Computed values

Q: What does r2SCAN+rVV10 give for the reaction N-H* + PO(OMe)3 → N-PO(OMe)2* + MeOH (first ligand exchange) on NH2/NH-terminated β-Si3N4(0001) (6.0 and 6.0 nm⁻², respectively) (1.50 nm² supercell)?
A: The TS bond length of the new H-O bond is 1.57 Å, the TS bond length of the new P-N bond is 1.79 Å, the TS bond length of the scissile N-H bond is 1.07 Å, the TS bond length of the scissile P-O bond is 2.19 Å and the lower bound on the imaginary frequency of the transition state is 254 cm⁻¹.